amorphous InGaZnO4 of low density (5.24 g/cm³), O atom (bonded to 1 In and 3 Zn; 3.53 Å from the defect) at an O vacancy (charge 0; the missing O was bonded to 2 In and 2 Zn; nearest metals In at 1.8 Å, In at 2.2 Å, Zn at 2.5 Å and Zn at 2.6 Å) by DFT-r2SCAN (remark: such values missed their lab check; a learned potential made the glass; the sign means little, as η is near 1) → quadrupole coupling C_Q of ¹⁷O 3.21 MHz, field-gradient asymmetry η 0.90
Ga-Zn-O in the amorphous phase (Ga:Zn at. ratio 2:1), O atom (bonded to 2 Ga and 2 Zn; 3.15 Å from the defect) at interstitial H (charge +1; as a hydroxyl; nearest metals Ga at 2.4 Å, Zn at 2.5 Å, Zn at 2.5 Å, Ga at 2.7 Å and Ga at 2.8 Å) by HSE06 on r2SCAN geometries (remark: such values missed their lab check; a learned potential made the glass) → quadrupole coupling C_Q of ¹⁷O 4.71 MHz
amorphous In-Ga-Zn oxide (In:Ga:Zn = 4:2:3), O atom (bonded to 1 In, 1 Ga and 2 Zn at 1.88 to 2.18 Å), defect-free, quenched sample 5 by HSE06 on r2SCAN geometries (remark: such values missed their lab check; a learned potential made the glass) → quadrupole coupling C_Q of ¹⁷O -2.90 MHz
amorphous 3:1:2 indium-gallium-zinc oxide, O atom (bonded to 1 In and 2 Ga at 1.85 to 2.06 Å), defect-free, quenched sample 3 by DFT-r2SCAN (remark: such values missed their lab check; a learned potential made the glass) → quadrupole coupling C_Q of ¹⁷O 4.63 MHz, field-gradient asymmetry η 0.12
amorphous In-Ga oxide (In:Ga = 1:2), O atom (bonded to 2 In and 2 Ga; 3.70 Å from the defect) at an O vacancy (charge +2; the missing O was bonded to 1 In and 2 Ga; nearest metals Ga at 2.1 Å, In at 2.1 Å, Ga at 2.2 Å, Ga at 2.6 Å and Ga at 3.4 Å) by LAK on r2SCAN geometries (remark: such values missed their lab check; a learned potential made the glass; includes a lasting rearrangement of the glass; the sign means little, as η is near 1) → quadrupole coupling C_Q of ¹⁷O -1.47 MHz
amorphous 1:3:6 indium-gallium-zinc oxide, O atom (bonded to 1 In and 2 Zn; to 1 In and 3 Zn without the defect; 3.92 Å from the defect) at an O vacancy (charge +2; the missing O was bonded to 1 In and 2 Zn; nearest metals In at 2.1 Å, Zn at 2.3 Å, Zn at 3.0 Å, Ga at 3.3 Å and Zn at 3.4 Å) by LAK on r2SCAN geometries (remark: such values missed their lab check; a learned potential made the glass) → quadrupole coupling C_Q of ¹⁷O 4.31 MHz
amorphous In-Ga-Zn oxide (In:Ga:Zn = 1:3:2), O atom (bonded to 2 Ga and 2 Zn at 1.86 to 2.13 Å), defect-free, quenched sample 5 by r2SCAN with semicore states (remark: such values missed their lab check; a learned potential made the glass) → quadrupole coupling C_Q of ¹⁷O -2.45 MHz
In-Zn-O in the amorphous phase (In:Zn at. ratio 1:3), O atom (bonded to 1 In and 3 Zn; 2.71 Å from the defect) at an O vacancy (charge +2; the missing O was bonded to 3 In and 1 Zn; nearest metals In at 2.0 Å, In at 2.2 Å, In at 2.6 Å, Zn at 2.8 Å and Zn at 2.9 Å) by LAK on r2SCAN geometries (remark: such values missed their lab check; a learned potential made the glass; includes a lasting rearrangement of the glass) → quadrupole coupling C_Q of ¹⁷O -2.60 MHz
amorphous form of Ga$_2$O$_3$, O atom (neighbours Ga at 1.87 Å (which has 4 O), Ga at 1.90 Å (4 O), Ga at 1.92 Å (4 O); 2.81 Å from the defect) at an O vacancy (charge 0; the missing O was bonded to 3 Ga; nearest metals Ga at 1.5 Å, Ga at 1.6 Å, Ga at 2.2 Å, Ga at 3.4 Å and Ga at 3.5 Å) by LAK on r2SCAN geometries (remark: such values missed their lab check; a learned potential made the glass) → quadrupole coupling C_Q of ¹⁷O 5.51 MHz, field-gradient asymmetry η 0.62
amorphous form of In$_2$O$_3$, O atom (bonded to 3 In at 2.11 to 2.14 Å), defect-free, quenched sample 1 by DFT-r2SCAN (remark: such values missed their lab check; a learned potential made the glass) → quadrupole coupling C_Q of ¹⁷O 4.80 MHz, field-gradient asymmetry η 0.50
amorphous 1:2:1 indium-gallium-zinc oxide, O atom (bonded to 1 In, 1 Ga and 1 Zn; 2.57 Å from the defect) at an O vacancy holding two H (charge 0; as two H on metals; the missing O was bonded to 1 In, 2 Ga and 1 Zn; nearest metals Ga at 1.8 Å, Ga at 2.1 Å, In at 2.1 Å, Zn at 2.6 Å and Zn at 3.6 Å) by HSE06 on r2SCAN geometries (remark: such values missed their lab check; a learned potential made the glass) → quadrupole coupling C_Q of ¹⁷O 4.86 MHz
amorphous 3:2:1 indium-gallium-zinc oxide, O atom (bonded to 3 In and 1 Ga; 3.24 Å from the defect) at an O vacancy holding one H (charge -1; as H on metal; the missing O was bonded to 3 In and 1 Ga; nearest metals Ga at 1.6 Å, In at 1.7 Å, In at 2.3 Å, In at 2.5 Å and Ga at 3.7 Å) by HSE06 on r2SCAN geometries (remark: such values missed their lab check; a learned potential made the glass; it may ionize in a larger cell; metals trap two of the electrons, and in HSE06 such forms are almost never as stable as charge +1) → quadrupole coupling C_Q of ¹⁷O -2.14 MHz
In-Ga-O in the amorphous phase (In:Ga at. ratio 3:1), O atom (bonded to 4 In at 2.16 to 2.27 Å), defect-free, quenched sample 1 by HSE06 on r2SCAN geometries (remark: such values missed their lab check; a learned potential made the glass; the sign means little, as η is near 1) → quadrupole coupling C_Q of ¹⁷O 1.32 MHz
amorphous 5:1:3 indium-gallium-zinc oxide, O atom (bonded to 2 In and 2 Zn; 3.13 Å from the defect) at an O vacancy holding one H (charge -1; as H on metal; the missing O was bonded to 1 Ga and 2 Zn; nearest metals Zn at 2.0 Å, Zn at 2.0 Å, Ga at 2.1 Å, In at 2.6 Å and Ga at 3.3 Å) by LAK on r2SCAN geometries (remark: such values missed their lab check; a learned potential made the glass; metals trap two of the electrons, and in HSE06 such forms are almost never as stable as charge +1; the sign means little, as η is near 1) → quadrupole coupling C_Q of ¹⁷O -3.49 MHz
In-Zn-O in the amorphous phase (In:Zn at. ratio 1:5), O atom (of a hydroxyl; neighbours Zn at 1.96 Å (which has 4 O), Zn at 2.03 Å (4 O), In at 2.46 Å (4 O); H at 0.976 Å; 0.98 Å from the defect) at interstitial H (charge -1; as a hydroxyl; nearest metals Zn at 2.3 Å, Zn at 2.4 Å, Zn at 2.4 Å, Zn at 2.5 Å and In at 2.8 Å) by HSE06 on r2SCAN geometries (remark: such values missed their lab check; a learned potential made the glass; it may ionize in a larger cell; metals trap two of the electrons, and in HSE06 such forms are almost never as stable as charge +1) → quadrupole coupling C_Q of ¹⁷O -5.57 MHz, field-gradient asymmetry η 0.80
amorphous In-Zn oxide (In:Zn = 1:1), O atom (bonded to 1 In and 2 Zn at 1.92 to 2.05 Å), defect-free, quenched sample 2 by LAK on r2SCAN geometries (remark: such values missed their lab check; a learned potential made the glass) → quadrupole coupling C_Q of ¹⁷O 5.40 MHz
amorphous 2:2:1 indium-gallium-zinc oxide, O atom (bonded to 2 In and 1 Ga; 3.12 Å from the defect) at interstitial H (charge +1; as a hydroxyl; nearest metals Zn at 2.4 Å, Zn at 2.4 Å, In at 2.7 Å, In at 3.4 Å and Ga at 3.5 Å) by LAK on r2SCAN geometries (remark: such values missed their lab check; a learned potential made the glass) → quadrupole coupling C_Q of ¹⁷O 3.71 MHz
amorphous 4:1:1 indium-gallium-zinc oxide, O atom (bonded to 2 In and 2 Ga; 3.10 Å from the defect) at interstitial H (charge -1; as a hydroxyl; nearest metals In at 2.4 Å, In at 2.5 Å, In at 2.8 Å, In at 2.9 Å and In at 2.9 Å) by DFT-r2SCAN (remark: such values missed their lab check; a learned potential made the glass; it may ionize in a larger cell; metals trap two of the electrons, and in HSE06 such forms are almost never as stable as charge +1; includes a lasting rearrangement of the glass) → quadrupole coupling C_Q of ¹⁷O -1.70 MHz, field-gradient asymmetry η 0.67
amorphous In-Ga oxide (In:Ga = 2:1), O atom (bonded to 3 In and 1 Ga; 3.11 Å from the defect) at an O vacancy holding two H (charge 0; as two H on metals; the missing O was bonded to 4 In; nearest metals In at 2.1 Å, In at 2.2 Å, In at 2.6 Å, In at 2.6 Å and In at 3.5 Å) by DFT-r2SCAN (remark: such values missed their lab check; a learned potential made the glass; the sign means little, as η is near 1) → quadrupole coupling C_Q of ¹⁷O -2.51 MHz, field-gradient asymmetry η 0.93
amorphous 2:1:1 indium-gallium-zinc oxide, O atom (bonded to 3 In and 1 Zn; 2.63 Å from the defect) at an O vacancy (charge +2; the missing O was bonded to 3 In; nearest metals In at 2.2 Å, In at 2.5 Å, Ga at 2.7 Å, Zn at 2.7 Å and Zn at 2.8 Å) by HSE06 on r2SCAN geometries (remark: such values missed their lab check; a learned potential made the glass; includes a lasting rearrangement of the glass) → quadrupole coupling C_Q of ¹⁷O -3.35 MHz
amorphous 10:1:1 indium-gallium-zinc oxide, O atom (bonded to 4 In at 2.14 to 2.23 Å), defect-free, quenched sample 1 by r2SCAN with semicore states (remark: such values missed their lab check; a learned potential made the glass) → quadrupole coupling C_Q of ¹⁷O 2.16 MHz
In-Zn-O in the amorphous phase (In:Zn at. ratio 5:1), O atom (bonded to 4 In; 3.04 Å from the defect) at an O vacancy holding two H (charge +2; as one H on metal and a hydroxyl; the missing O was bonded to 3 In; nearest metals In at 2.1 Å, In at 2.1 Å, In at 2.3 Å, In at 3.4 Å and In at 3.6 Å) by DFT-r2SCAN (remark: such values missed their lab check; a learned potential made the glass; includes a lasting rearrangement of the glass) → quadrupole coupling C_Q of ¹⁷O -1.39 MHz, field-gradient asymmetry η 0.31